Computed values

- Si4CSn3 (Pm), pressure: 1 GPa: DFT (PBEsol) volume per atom 21.3 Å^3/atom
- Mg3CdZn2O6 (P3m1), (0001) biaxial strain, ε = +2%: DFT (PBE) strain component in the direction normal to (0001) -2.169 %
- indium(III) phosphide (R-3m): DFT (PBE) CBM effective mass 0.06 m_e [measured: InP (F-43m): electron mass = 0.077 m_e (conductivity)]
- Sc4Mn3Fe5 (P63/mmc): DFT (PBE) lattice parameter along the a axis 4.879 Å, lattice constant c 16.26 Å